With PBEsol, we obtain for BaAu₂SiTe₃Se [P1, #1] (uniaxially strained by -0.8% along [100]) an energy relative to the unstrained cell of 0.154 meV/atom and a uniaxial stress, positive in tension of -0.189 GPa.
With r2SCAN+D4, we obtain for SrAgO₂ [P4/mmm, #123] (uniaxially strained by +1.6% along [001]) a volume of 14.9 Å³ per atom.